SevenNet-l3i5 (machine-learned potential) run on Zr3Ge3N8 (C2), +1% biaxial strain in the (100) plane, other dimensions held finished: E(ε) − E(0) = 2.526 meV atom⁻¹, mean in-plane stress σ_∥ (positive = tensile) = 3.030 GPa
r2SCAN meta-GGA run on LiGaMo2O8 (P-1), -3.6% biaxial strain in the (010) plane, other dimensions held finished: E(ε) − E(0) = 16.80 meV atom⁻¹, mean in-plane stress σ_∥ (positive = tensile) = -5.990 GPa
PET-OMat-S (machine-learned potential) run on YZnIn (Imma) (remark: without LO-TO splitting) finished: highest phonon wavenumber at q = 0 (without LO–TO splitting) = 210 1/cm
DFT (PBEsol) run on rutile TiO2 (P42/mnm) finished: relative energy E_rel (reference: Pbca structure) = 12.91 meV atom⁻¹